| crystal | system | theory | remark | result |
|---|---|---|---|---|
| Ge(110), with one H on each top Ge atom, after adsorbing 0.7 O per nm² | 1.36 nm² cell | r2SCAN+rVV10 | - | mean Bader charge (added O bonded to 1 Ge and 1 H) -1.19 e; mean O-Ge bond length (added O bonded to 1 Ge and 1 H) 1.804 Å; mean O-H bond length (added O bonded to 1 Ge and 1 H) 0.964 Å |
| unmodified (001) face of monoclinic-phase HfO2 | etch step *HfF3 + HF(g) → *HfF3-F + H (on 1 OH), where F is shared with Hf (HF splitting its H-F bond; once the site has reacted with 3 HF), 1.06 nm² slab cell | RPBE//r2SCAN+rVV10 | not checked against measurements; the surface is metastable, as it has a lower form | adsorption energy before reaction (negative if bound) -0.39 eV; reaction energy (from the separated reactants to the product) -0.77 eV |